First-principles data

1. Ti(N(CH3)2)4 adsorbed on Si-terminated C54-TiSi2(111) precovered with 8.8 Si per nm², A = 1.82 nm²: rev-vdW-DF2 (remark: this method missed its lab check on clean surfaces; the search may have missed a lower arrangement of the layer; it binds differently on the clean surface) ΔE$_{ads}$ relative to the clean surface (positive = weaker adsorption) 0.18 eV
2. aqueous SiH$_2$(SiH$_3$)-H + HF$_2$⁻ reaction (Si-H cleavage, Si cluster model), explicit solvation by 3 further H2O, 1 mol dm⁻³ etchant, by an associative mechanism: ωB97M-V/SMD//B3LYP-D4 (remark: this method missed its lab check; the change with temperature is unreliable) Gibbs energy of activation at 80 °C taken as the largest increase from the reactants or any preceding minimum 81.1 kJ/mol, log10 of the reaction rate per bond in 1/s from the Eyring equation at 80 °C with 1 M etchant 0.9
3. a-InGaZnO$_4$ (cooling rate 270 K/ps), O atom (bonded to 1 In and 3 Zn; 3.61 Å from the defect) at interstitial H (charge -1; as a hydroxyl; nearest metals In at 2.5 Å, In at 2.5 Å, In at 2.8 Å, Zn at 2.8 Å and In at 3.0 Å): r2SCAN (remark: such values missed their lab check; a learned potential made the glass; metals trap two of the electrons, and in HSE06 such forms are almost never as stable as charge +1) electric quadrupole coupling constant C_Q of the O-17 nucleus 1.42 MHz, asymmetry η$_Q$ of the quadrupole coupling tensor 0.57
4. Mo(NH$_2$)I$_2$(ads) on β-Mo$_2$N(001) (Mo/N-term.): rev-vdW-DF2 (remark: this method missed its lab check; the program warned about an electronic state) formation energy relative to Mo(s), HI(g), NH$_3$(g) and H$_2$(g) -4.52 eV
5. hydroxylated ZrO$_2$ (monoclinic) (001), 7.5 bridging OH/nm^2, reaction O-HfCl3* + H2O → O-HfCl2(OH)* + HCl (co-reactant's ligand exchange; following O-H* + HfCl4 → O-HfCl3* + HCl; the grafted Hf is bonded to two O and one OH of the surface), surface supercell of 1.07 nm²: ωB97M-V//r2SCAN+rVV10 (remark: r2SCAN+rVV10 missed its lab check on barriers; a higher saddle may lie on the way; a lower path may exist; other bonds change too; the barrier may be largely the molecule's release from another site) activation barrier from the adsorbed state 1.07 eV, apparent barrier referenced to separated reactants -0.19 eV, reverse activation energy from an intermediate 0.89 eV, overall activation energy, largest rise from any state to a later one, with desorption included 1.20 eV
6. gaseous AsFCl2, name: dichlorofluoroarsine: ωB97X-D3(BJ) zero-point vibrational energy (ZPVE) 0.136 eV
7. SiO$_2$ (amorphous, Si-CH$_3$ coverage 4.1 nm⁻²), O atom (in O4Ru; bonded to Ru, and to Si of the surface) of reacted RuO4 (turned into CH3O4Ru (with CH3 from the slab, on Si)), surface concentration Γ = 0.69 nm⁻²: r2SCAN ΔSCF on r2SCAN+rVV10 geometries (remark: not checked against measurements; one small patch, and a learned potential made the glass; other products may be lower) chemical shift ΔE$_b$ of the oxygen 1s binding energy relative to oxygen bonded to ruthenium in RuO$_4$ vapour -2.33 eV, initial-state contribution to the O 1s core-level shift relative to O bonded to Ru in gas-phase RuO$_4$ -2.11 eV, final-state component ΔE$_{final}$ of the O 1s shift from O bonded to Ru in RuO$_4$ gas -0.22 eV
8. H_i defect in amorphous In-Ga-Zn oxide, cation ratio In:Ga:Zn = 2:2:1, model 7 (168 atoms/cell): DD-PBE0 + transition-state theory with r2SCAN prefactors (remark: a learned potential made the glass; the activation energy is too high, to judge by measurements) base-10 logarithm of the defect diffusivity in cm²/s at 100 °C in the +1 charge state -17.7, base-10 logarithm of the defect diffusivity in cm²/s at 200 °C in the +1 charge state -14.3, base-10 logarithm of the defect diffusivity in cm²/s at 300 °C in the +1 charge state -12.0, base-10 logarithm of the defect diffusivity in cm²/s at 400 °C in the +1 charge state -10.4
9. gas-phase reaction Ru(dmpd)2 + H2 → Ru(dmpd)H + Hdmpd, dmpd: 2,4-dimethylpentadienyl: transition-state theory on ωB97M-V//PBE0-D3(BJ) (remark: not checked against measurements; the saddle lies below the separated products; oxidative addition wasn't searched) log10 of the pseudo-first-order rate coefficient (s⁻¹) at 200 °C under 100 Pa of the co-reactant -11.7, log10 of the pseudo-first-order rate coefficient (s⁻¹) at 300 °C under 100 Pa of the co-reactant -7.5, log10 of the pseudo-first-order rate coefficient (s⁻¹) at 400 °C under 100 Pa of the co-reactant -4.6
10. unterminated Ru(0001) vs. β-Si$_3$N$_4$(0001) functionalized with OH at 6.0/nm² and NH at 6.0/nm², initial uptake of RuO4 with no inhibitor, 10 Pa precursor partial pressure: transition-state theory on rev-vdW-DF2//r2SCAN+rVV10 (no better than guessing on published processes) (remark: this method missed its lab check on sticking probabilities; first steps on ideal surfaces, not a film's selectivity; the limits are for a further step that takes 1 s or no time; the slab has a lower form; this approach missed its lab check on selectivity; uptake on Ru(0001) may be too high) lower bound on log10 of the Ru(0001):hydroxylated Si$_3$N$_4$ uptake-rate ratio at 150 °C 13.4, lower bound on log10 of the Ru(0001):hydroxylated Si$_3$N$_4$ uptake-rate ratio at 250 °C 11.5, lower bound on log10 of the Ru(0001):hydroxylated Si$_3$N$_4$ uptake-rate ratio at 350 °C 10.1, upper limit of the base-10 logarithm of the rate of uptake on Ru(0001) relative to that on hydroxylated Si$_3$N$_4$ at 150 °C 25.0, upper limit of the base-10 logarithm of the rate of uptake on Ru(0001) relative to that on hydroxylated Si$_3$N$_4$ at 250 °C 23.4, upper limit of the base-10 logarithm of the rate of uptake on Ru(0001) relative to that on hydroxylated Si$_3$N$_4$ at 350 °C 22.2
11. thermal ALD Ru on Ru(0001), pulse sequence Ru$_3$(CO)$_{12}$ → O$_3$ → H$_2$, doses: 10 Pa for 2 s then 100 Pa for 10 s then 100 Pa for 10 s, with 5 s purges: a mean-field microkinetic model on r2SCAN+rVV10//rev-vdW-DF2 (worse than guessing on published processes) (remark: this model missed its lab check; the model has no sink for the precursor's carbon, so any that stays limits growth; self-limited growth) net growth per cycle of ruthenium at a deposition temperature of 100 °C 4.0 atoms/nm²
12. a-InGaZnO (In:Ga:Zn = 2:3:1), O atom (bonded to 1 In, 2 Ga and 1 Zn at 1.92 to 2.43 Å), non-defective cell, melt-quench realization 1: LAK on r2SCAN geometries (remark: such values missed their lab check; a learned potential made the glass) electric quadrupole coupling constant C_Q of the O-17 nucleus 3.37 MHz
13. reaction SiH$_2$I$_2$* → SiHI$_2$* + H* on Ru/Si-terminated CsCl-type RuSi(110): r2SCAN+rVV10//rev-vdW-DF2 (remark: not checked against measurements) reaction energy E$_{rxn}$, non-interacting separate adsorbates -0.43 eV
14. elemental silicon, C interstitial defect adjacent to a C interstitial defect, charge -1, C2h symmetry, local vibrational mode: the 4th highest of 5: r2SCAN E$_{kin}$(atom)/E$_{kin}$(mode) for the defect C farther from its nearest Si 0.70, squared amplitude of the normalized mass-weighted eigenvector on a Si atom 1.81 Å from the defect C 0.20, squared amplitude of the normalized mass-weighted eigenvector on a Si atom 1.79 Å from the defect C 0.09, angle of the motion from a ⟨100⟩ direction (for the defect's C with the longer distance to its nearest Si) 21 degrees
15. indium monophosphide, Bi on the In site, charge q = 0, n$_{def}$ = 1×10²⁰ cm⁻³: PBEsol (partly with r2SCAN force constants) + T-matrix and Boltzmann transport (remark: the same calculation in r2SCAN missed its lab check; from a small supercell, whose images affect the defect strongly) average phonon-defect scattering rate at 0.5 THz due to the mass difference only 0.046 ns⁻¹, average phonon-defect scattering rate at 1 THz due to the mass difference only 1.7 ns⁻¹, average phonon-defect scattering rate at 1.5 THz due to the mass difference only 43 ns⁻¹, average phonon-defect scattering rate at 2 THz due to the mass difference only 16 ns⁻¹, average phonon-defect scattering rate at 3 THz due to the mass difference only 2.4 ns⁻¹
16. gaseous GeH3Ph, name: phenylgermane: ωB97M-V//ωB97X-D3(BJ) C 2p character of the vertically ionized orbital 94 %, H 1s character of the vertically ionized orbital 4 %, r$_{rms}$ (ionized orbital, vertical ionization) 2.0 Å
17. (0001) surface of β-Si$_3$N$_4$ bearing 6.0 NH$_2$ and 6.0 NH per square nanometer, band of the bend of NH bonded to two Si (mixed with the antisymmetric Si-N stretch of NH bonded to two Si; the higher in wavenumber of 2 such; one mode per cell) at the reacting site after the step N-H* + MoCl5 → N-MoCl4* + HCl, simulation cell of 1.5 nm²: r2SCAN+rVV10 (remark: not checked against measurements; the product may have lower forms) absolute IR intensity A per cell (E-field perpendicular to the surface) 20 km/mol
18. gaseous RuF(CO), name: carbonylfluororuthenium: binary-encounter-Bethe (BEB) theory on Hartree-Fock orbitals with an ωB97M-V threshold (remark: not checked against measurements; its ionization threshold is unsure; Hartree-Fock's electronic state may differ from DFT's) Maxwellian EII rate coefficient at kT_e = 2 eV 1.9e-16 m³/s, Maxwellian EII rate coefficient at kT_e = 3 eV 1.5e-15 m³/s, Maxwellian EII rate coefficient at kT_e = 5 eV 9.4e-15 m³/s, Maxwellian EII rate coefficient at kT_e = 10 eV 5.1e-14 m³/s
19. parallel bilayer of HfSe2 in AbC CaB stacking, stacking written from the bottom layer up, anion sites capitalized: rev-vdW-DF2 (remark: not checked against measurements; sensitive to the choice of valence shells) E$_{rel}$ (reference: AbC AbC stacking) 87.14 meV per unit cell, perpendicular distance between facing atomic planes of neighbouring layers 3.626 Å
20. the coincidence interface of NiAl(110) with O-terminated α-quartz SiO2(0001), matched at 15:8 surface cells, rotated by 30°, SiO2 strained by 2.9% and 0.8%: PBEsol (remark: the same calculation in r2SCAN missed its lab check; an idealized interface; a lower structure may exist; the partner has distorted; the bare oxygen-rich face may have a lower form) adhesion energy 4.76 J/m2
21. the gas-phase dissociation GeH2(vinyl)⁻ → GeH(vinyl)⁻ + H: ωB97M-V//ωB97X-D3(BJ) (remark: not checked against measurements) E$_{diss}$ at 0 K 2.91 eV
22. gaseous AsO2⁺, singlet, cation of: arsenic dioxide: B2GP-PLYP-D3(BJ)//ωB97X-D3(BJ) singlet–triplet electronic energy gap (E$_T$ − E$_S$) 0.73 eV
23. a single Co adatom on Cu(100) with Mn in a quarter of its top layer: PBEsol (remark: the added element's arrangement is assumed) shortest distance to an Cu atom at the transition state of the lowest-barrier hop 2.24 Å, elevation above the unadsorbed surface's outermost atom at the activated state of the easiest hop 1.55 Å, Bader charge at the transition state of the lowest-barrier hop 0.03 e, magnitude of the adatom's Hirshfeld magnetic moment (spin only) at the easiest hop's transition state 2.01 μ_B
24. a-InGaZnO (In:Ga:Zn = 2:1:1), O atom (bonded to 3 In and 1 Zn; 3.19 Å from the defect) at an O vacancy holding one H (charge -1; as H on metal; the missing O was bonded to 1 Ga and 2 Zn; nearest metals Zn at 1.6 Å, Ga at 1.6 Å, Zn at 2.2 Å, Zn at 2.6 Å and In at 3.3 Å): r2SCAN (remark: such values missed their lab check; a learned potential made the glass; the structure isn't a minimum in HSE06; it may ionize in a larger cell; metals trap two of the electrons, and in HSE06 such forms are almost never as stable as charge +1) electric quadrupole coupling constant C_Q of the O-17 nucleus 4.79 MHz, asymmetry η$_Q$ of the quadrupole coupling tensor 0.40